Simulation summary

rhombohedral Sc2AsTe(10-10) slab (R-3m, No. 166), 11.3 Å slab by HSE06 (remark: doubtful: it includes the strain energy of another functional's geometry) -> γ_surf 1.30 J/m^2
Y6CoSb2 (P-62m) by r2SCAN -> density of states within about 0.4 eV of the Fermi energy 1.089 states/eV per atom